First-principles data

formula & symmetry & case & method & average volume per atom [A^3/atom] \\
\hline
In2Ga3As5 & Imm2 & +2% biaxial strain in the (001) plane & r2SCAN meta-GGA & 25 \\
HgKRbSb & P-6m2 & - & DFT (PBEsol) & 37 \\
CrMoIr2 & P2/m & - & PET-OMat-S (machine-learned potential) & 14 \\
Rh3Co & Pm-3m & - & OFR2 & 13 \\